HSE06 on r²SCAN geometries predicts that an O atom (bonded to 2 In and 1 Ga; 3.59 Å from the defect) at an O vacancy holding two H (charge +2; as one H on metal and a hydroxyl; the missing O was bonded to 3 In and 1 Zn; nearest metals In at 1.8 Å, Zn at 2.0 Å, In at 2.4 Å, In at 2.6 Å and Ga at 3.5 Å) in non-crystalline InGaZnO4 (remark: such values missed their lab check; a learned potential made the glass; includes a lasting rearrangement of the glass) has a quadrupole coupling C_Q of ¹⁷O of 6.02 MHz.